Calculated properties

## BaCa4Zn [P4/mmm, tetragonal]
HSE06 results
mean density of states in a window of roughly ±0.4 eV centred on E_F: 0.929 states/eV per atom

## BaGa3Al [I4mm, tetragonal], (100)-oriented surface, 13.6 Å thick
HSE06 results
remark: doubtful: it includes the strain energy of another functional's geometry
surface energy γ: 0.76 J/m2

## ordered PbSe0.4Te0.6 [Immm, orthorhombic], (100)-oriented surface, 8.9 Å thick
WC results
remark: doubtful: the cells may differ in a second way, such as a distortion that only some of them made, so their differences needn't come from the stated change
theoretical lowest direct bandgap: 0.925 eV

## ZrInSeS [R3m, rhombohedral], (11-20)-oriented surface, 5.4 Å thick
r2SCAN results
surface energy γ: 0.54 J/m2

## La4PtSeS2 [P2/m, monoclinic], neutral vacancy on the S sublattice (V(S)) (site 2 of 2), cell size N_atoms = 32
OFR2 results
mean density of states in a window of roughly ±0.4 eV centred on E_F: 0.788 states/eV per atom

## RhPd4Ni4, (100) slab, ~8 Å thick, indexed on the ordered crystal's axes
r2SCAN results
E_vac − E_F: 4.51 eV

## Pt3Pd13 [Amm2, orthorhombic], neutral He interstitial defect (He(i)), cell size N_atoms = 32
PBEsol results
mean density of states in a window of roughly ±0.4 eV centred on E_F: 1.576 states/eV per atom

## K4AgAuP2 [C2/m], neutral Au interstitial, 32-atom cell, from the pure elements
SevenNet-l3i5 (machine-learned potential) results
formation energy: 0.64 eV

## BaSr2S3 [C2/c]
MACE-MPA-0 (machine-learned potential) results
Hill-averaged shear modulus G_H: 29.30 GPa
isotropic Young's modulus in the Voigt–Reuss–Hill (VRH) scheme: 72.17 GPa
VRH Poisson's ratio: 0.232
polycrystalline longitudinal sound velocity: 4.711 km s⁻¹
aggregate shear-wave velocity V_S: 2.784 km s⁻¹
θ_D from the mean sound velocity: 295.8 K

## ordered Sc0.5Al0.5N [Pmc21, orthorhombic], substitutional Fe on the Al site (Fe(Al)), substitution level 1/8
PBEsol results
energy of substitution: 3.34 eV

## Fe4Pt4Ni [I4/mmm, tetragonal], (100)-oriented surface, 4.0 Å thick
HISS results
remark: doubtful: it includes the strain energy of another functional's geometry
surface energy γ: 2.08 J/m2

## Cs2AgCuBr6 [I4/mmm, tetragonal], (100)-oriented surface, 7.4 Å thick
r2SCAN results
E_vac − E_VBM: 6.50 eV

## NbSn2S6 [R-3], sheet, 1 layer
rMGGAC results
remark: doubtful: the cells may differ in a second way, such as a distortion that only some of them made, so their differences needn't come from the stated change
E_vac − E_F: 5.93 eV

## BaFe2H6 [P6/mmm, hexagonal], (10-11)-oriented surface, 6.2 Å thick
HSE06 results
remark: doubtful
E_vac − E_F: 3.15 eV

## Ti8Nb2CrSb5 [C2, monoclinic]
HSE06 results
mean density of states in a window of roughly ±0.4 eV centred on E_F: 0.557 states/eV per atom

## MgIn9Ga2 [P4/mmm, tetragonal], substitutional Tl on the Ga site (Tl(Ga)), substitution level 1/4
r²SCAN+D3(BJ) results
energy of substitution: -0.07 eV

## beta-ZnC2O4, substitutional Ag on the Zn site (Ag(Zn)), substitution level 1/4
r²SCAN+D3(BJ) results
lattice parameter a: 5.427 Å
b lattice parameter: 5.094 Å
lattice parameter c: 6.221 Å
average nearest-neighbor distance at the 6-coordinate dopant site: 2.272 Å
lattice volume change on a per-atom basis: 4.246 %

## orthorhombic CsPbCl3 [Pnma, orthorhombic], substitutional Al on the Pb site (Al(Pb)), 25% Al doping
PBEsol results
average nearest-neighbor distance at the 6-coordinate dopant site: 2.429 Å
lattice volume change on a per-atom basis: -6.941 %

## Ca3Pd2Au [P4/mmm], (110) surface, 4.9 Å film
r²SCAN+SOC results
remark: doubtful: it includes the strain energy of another functional's geometry
surface energy γ: 0.70 J/m2

## Fe3Ir [P4/mmm], Pt substituting for Ir, 1 in 8
PBEsol results
energy of substitution: -0.08 eV

## Hf2Fe2Ir4Co3NiGa4 [Fmm2, orthorhombic]
PBEsol results
net spin moment: 0.45 μB per atom

## Ru3OsTe4Se4 [C2/m, monoclinic]
PET-MAD-S 1.6 (machine-learned potential) results
B_0: 111 GPa

## NbCrS5 [P21/m, monoclinic]
HISS results
mean density of states in a window of roughly ±0.4 eV centred on E_F: 0.121 states/eV per atom
electron spin polarization in an energy window around E_F: 69.91 %
largest local spin magnetic moment μ_spin: 2.927 μ_B

## Nb3W2Mo2 [R-3m, rhombohedral], (10-11)-oriented surface, 3.8 Å thick
HISS results
mean density of states in a window of roughly ±0.2 eV centred on E_F: 0.843 states/eV per atom